First-principles data

* orthorhombic CsRbPdBr5Cl in No. 44: r2SCAN meta-GGA (remark: doubtful) hole mass (harmonic mean over directions) 1.190 m_e
* monoclinic AuCuO4F2 in No. 5: PBE+D3(BJ) hole mass (harmonic mean over directions) 2.236 m_e, shear modulus (Hill average) 13.67 GPa, Young's modulus (Hill average) 35.93 GPa, Poisson's ratio (Hill average) 0.314
* Ca2TiMn2O8 in C2/m: DFT (PBEsol) (remark: doubtful) hole mass (harmonic mean over directions) 6.718 m_e
* rhombohedral NiClI in No. 160: r2SCAN+rVV10 (remark: doubtful) hole mass (harmonic mean over directions) 0.623 m_e